{"compound": "Ag13Al2Ga11O26 (silver aluminum gallium oxide)", "space_group": "P-1", "system": "closely spaced impurity pair", "method": "PBE0", "calculated width of the largest electronic gap close to E_F [eV]": 2.877, "calculated E_gap (HOMO-LUMO) [eV]": 2.877}
{"compound": "wurtzite CdO", "method": "PBEsol", "enthalpy of formation [eV atom⁻¹]": -1.0, "measured": "CdO (fcc, Fm-3m): formation enthalpy -258.2 kJ/mol (298 K)"}
{"compound": "Tl2TcFCl5", "space_group": "I4mm", "method": "PET-MAD-S 1.6 (machine-learned potential)", "enthalpy of formation [eV atom⁻¹]": -1.2}
{"compound": "ScAu2Zn2Ga intermetallic", "space_group": "P-3m1", "system": "(11-20) facet, 8.9 Å thin film", "method": "r2SCAN+SOC", "DOS near E_F (about ±0.2 eV) [states/eV per atom]": 0.362}
{"compound": "ZrNi4In", "space_group": "F-43m", "system": "Cd substituting for In, 1 in 4", "method": "PET-OMAD-S (machine-learned potential)", "substitutional energy [eV]": 0.2}
{"compound": "Pt2CuAl2 intermetallic", "space_group": "P4/mbm", "system": "neutral vacant Cu site, 30-atom supercell", "method": "PBEsol", "DOS near E_F (about ±0.4 eV) [states/eV per atom]": 0.245}
{"compound": "OsHCl6", "space_group": "C2/m", "method": "PBEsol+SOC", "largest atomic spin magnetic moment [μ_B]": 1.445, "largest orbital moment magnitude on any atom [μ_B]": 0.067}
{"compound": "CaCoCuGe2 (calcium cobalt copper germanide)", "space_group": "I-4m2", "system": "neutral Ge-on-Co antisite defect, 25-atom supercell", "method": "vdW-DF-cx", "DOS near E_F (about ±0.4 eV) [states/eV per atom]": 0.573, "spin polarization near E_F [%]": -6.41, "largest atomic spin magnetic moment [μ_B]": 0.255}